DFT results

Crystal & Symmetry & System & Method & Remark & Total magnetic moment per atom [Bohr magnetons per atom] & measured \\
\hline
intermetallic FeCo & R$\bar{3}$m & - & PBE & - & 2.04 & FeCo (CsCl type (B2), Pm-3m): saturation moment per atom 2.35 μB (atomically ordered) \\
cobalt & Fm$\bar{3}$m & - & LDA & - & 1.57 & saturation moment per atom 1.7 μB (fcc, bulk phase value) \\
intermetallic FeCoNi$_2$ & R$\bar{3}$m & -1% biaxial strain in the (0001) plane & AM05 & - & 1.32 & - \\
intermetallic CoRh & P4/mmm & at 3 GPa & PBEsol & - & 0.91 & - \\
intermetallic TiNiCuAl & P4mm & +2.4% biaxial strain in the (001) plane, other dimensions held & LDA & - & 0.00 & - \\
intermetallic Ti$_5$Mn$_2$Os$_{21}$ & P$\bar{3}$m1 & - & PBE & - & 0.01 & - \\
iron nickel boride (Fe$_3$NiB$_2$) & Fmm2 & +2% biaxial strain in the (001) plane & LDA & - & 0.77 & - \\
Ir3PdFe3 & R3 & - & PBE & - & 1.15 & - \\
indium chromium iron oxide (In$_4$Cr$_3$FeO$_8$) & R$\bar{3}$m & - & r2SCAN & - & 0.25 & - \\
manganese nickel germanide (MnNi$_2$Ge) & Fm$\bar{3}$m & on the lattice of MnNi2Sb & PBEsol & - & 1.02 & - \\
iron selenide & F$\bar{4}$3m & - & LDA & not the ground state & 0.19 & - \\
TiNi$_4$GeO$_8$ & F$\bar{4}$3m & +2.25% biaxial strain in the (111) plane & HSE03 & - & 0.57 & - \\